Computed values

* calcium gallium telluride (CaGa2Te4) (Cccm, no. 66): DFT-r2SCAN effective mass of electrons 0.24 m_0
* calcium scandium silver sulfide (Ca2ScAgS4) (P2/m, no. 10): WC (remark: doubtful) effective mass of electrons 0.53 m_0
* Ag2LiSbS4 (I-42m): DFT-PBEsol effective mass of electrons 0.14 m_0
* Ga2 O11 Si3 Sn1 (P1, no. 1): mBJ effective mass of electrons 0.87 m_0
* Cd1 S1 Se2 Te3 Zn5 (Pm, no. 6): DFT-r2SCAN effective mass of electrons 0.13 m_0
* C17H22B10 (P-1), at 0.5 GPa: DFT (LDA) effective mass of electrons 4.51 m_0
* C6H4F4Br2As2 (P-1, no. 2): rVV10 (remark: doubtful) effective mass of electrons 2.19 m_0
* K2SnF6 (Fm-3m): DFT-PBEsol effective mass of electrons 0.69 m_0